{"compound": "B1 YS", "method": "rSCAN", "density of states within about 0.2 eV of the Fermi level [states/eV per atom]": 0.443, "mean Fermi velocity [10⁵ m/s]": 8.933}
{"compound": "tetragonal MgTaRuCu", "space_group": "P4/nmm, #129", "method": "r²SCAN", "density [g/cm³]": 9.868, "mean distance to the nearest neighbour [Å]": 2.641}
{"compound": "Li2TlAsS4", "space_group": "I-42m", "system": "+1.5% biaxial strain in the (100) plane, other dimensions held", "method": "r²SCAN", "median energy of the optical transitions [eV]": 5.909, "energy relative to the unstrained cell [meV/atom]": 1.913, "mean in-plane stress, positive in tension [GPa]": 0.962}
{"compound": "SnPbHg6Se6Te2", "space_group": "Pm", "method": "r²SCAN", "density of states within about 0.4 eV of the Fermi level [states/eV per atom]": 0.235}